Calculated properties

alpha-Sr3P2O8 (R-3m), +2% strain along the [11-20] axis, no transverse cell relaxation / DFT (PBEsol) / harmonic mean of the directional hole effective masses 2.030 m₀ / E_strain 2.123 meV/atom / uniaxial stress (+ tensile, − compressive) 2.745 GPa
O4 Sc1 Tl1 Zn1 (R3m) / DFT (PBE) / harmonic mean of the directional hole effective masses 1.384 m₀ / VRH shear modulus G 43.02 GPa / Young's modulus E in the Hill approximation 116.3 GPa / elastic stiffness constant C11 202.7 GPa / elastic stiffness constant C12 124.9 GPa
CoNi3Si8 (Pmmm) / DFT (PBEsol) / enthalpy of formation -0.51 eV per atom
SnCd3Se2Te2 (Pm) / r2SCAN+rVV10 / N(E) within ~0.2 eV of EF 0.183 states/eV per atom